DFT results

MgRu30Zn4Si (001) (P-1), slab: large by r2SCAN -> ΔE_ads(OH) at the r²SCAN level -1.15 eV
Cu3Ir3S8 (R-3m) by r2SCAN -> magnetic moment 0.00 Bohr magnetons per atom